Formula & Space group & Case & Functional & Result \\
\hline
barium titanate & I4/m & -2% biaxial strain in the (001) plane & r2SCAN & hole conductivity effective mass (directional harmonic mean) 2.076 m_0; E(ε) − E(0) 5.067 meV/atom; mean biaxial stress (tension positive) -2.482 GPa \\
GeSi3O8 & P3 & at 3 GPa & r2SCAN+D3(BJ) & atomic volume 14.9 Å^3/atom \\